Task: estimate the DFT-r2SCAN result for distrontium stannate (space group Pbam).
Answer: constant-volume specific heat (Cv, 298 K) 0.404 J g⁻¹ K⁻¹

Task: estimate the DFT-r2SCAN result for Na₂ZnS₂ (space group Ibam).
Answer: constant-volume specific heat (Cv, 298 K) 0.665 J g⁻¹ K⁻¹

Task: estimate the DFT-r2SCAN result for bismuth scandium oxide (space group P2₁/c).
Answer: constant-volume specific heat (Cv, 298 K) 0.335 J g⁻¹ K⁻¹

Q: What does DFT-r2SCAN give for NaSi₂N₃ (space group Cmc2₁)?
A: The constant-volume specific heat (Cv, 298 K) is 0.747 J g⁻¹ K⁻¹.

Task: estimate the r2SCAN+rVV10 result for ZrSe₂S (space group P2₁/m).
Answer: constant-volume specific heat (Cv, 298 K) 0.329 J g⁻¹ K⁻¹

Task: estimate the DFT-r2SCAN result for sodium ethanedioate (space group P2₁/c).
Answer: constant-volume specific heat (Cv, 298 K) 0.983 J g⁻¹ K⁻¹

Q: What does DFT-r2SCAN give for SrTm₂O₄ (space group Pnma)?
A: The constant-volume specific heat (Cv, 298 K) is 0.297 J g⁻¹ K⁻¹.

Q: What does DFT-r2SCAN give for orthorhombic La₂TiO₅?
A: The constant-volume specific heat (Cv, 298 K) is 0.395 J g⁻¹ K⁻¹.

Q: What does DFT-r2SCAN give for silver indium disulfide (space group R3̄m)?
A: The constant-volume specific heat (Cv, 298 K) is 0.321 J g⁻¹ K⁻¹.

Task: estimate the r2SCAN+rVV10 result for Zn2SiTe4 (space group I-42m).
Answer: constant-volume specific heat (Cv, 298 K) 0.246 J g⁻¹ K⁻¹

Task: estimate the DFT-r2SCAN result for magnesium hexafluorogermanate (space group R3̄).
Answer: constant-volume specific heat (Cv, 298 K) 0.741 J g⁻¹ K⁻¹

Task: estimate the DFT-r2SCAN result for SrTaO2N (space group Cc).
Answer: constant-volume specific heat (Cv, 298 K) 0.316 J g⁻¹ K⁻¹